{"compound": "a free-standing (101) film of 8 cation layers cut from polar orthorhombic (Pca21) ZrO2", "system": "polar axis c, with 1 × (NH2⁻ added on the positive face and H⁺ added on the negative face) per 37 Å² cell", "method": "one-shot HSE06 on r2SCAN+rVV10 orbitals and geometries", "remark": "not checked against measurements; sensitive to the arrangement of H; the k-mesh can miss a band edge", "ionisation energy (polarization's positive face) [eV]": 6.83, "ionisation energy (polarization's negative face) [eV]": 6.65, "electron affinity (polarization's positive face) [eV]": 1.77, "electron affinity (polarization's negative face) [eV]": 1.59, "calculated band gap (counting any surface states) [eV]": 5.05}